Calculated properties

* Bi2CmO4Cl (P4/mmm): r²SCAN shifted to the HSE06 gap calculated excess of the optical onset over the energy gap 1.34 eV, E_onset (direct absorption, α = 10/μm) 4.42 eV, absorption coefficient at 589 nm from direct transitions 0.00 per μm, ideal solar cell efficiency for a 0.5 μm thick absorber with direct absorption only 4.7 %